At the r²SCAN+rVV10 level, a (100) slab in vacuum with 8 cation layers cleaved from bulk rock-salt ZnO (space group Fm-3m) (2×2 slab, coverage of 2 HF per 36 Å² on each face) (remark: not checked against measurements) shows a mean surface M–(μ_4-F) bond distance of 2.18 angstrom, a ⟨q_Bader⟩ of surface F_4c of -0.80 e, a mean surface M–(μ_4-O) bond distance of 1.98 angstrom, a ⟨q_Bader⟩ of surface O_4c of -1.24 e, a mean cation–OH bond distance for 2-fold coordinated OH at the surface of 1.94 angstrom and a mean Bader charge of surface μ_2-OH of -0.65 e.